First-principles data

* hexagonal NbSSe (space group P63mc), atomically thin sheet, 3 ML: PBE+D3(BJ) density of states at the Fermi level 0.985 states/eV per atom
* TiO2, film, in (001) orientation,, approximately 9 Å thick, with Se on the outermost O sites: TPSS computed minimum direct band gap 1.973 eV
* Cd4HgSSe4 (space group R3m): PET-OMat-S (machine-learned potential) ΔH_f -0.54 eV/atom
* Ti3CN2 (space group Immm), (001) surface, 4.5 Å film: GGA-PBE computed band gap E_g 0.00 eV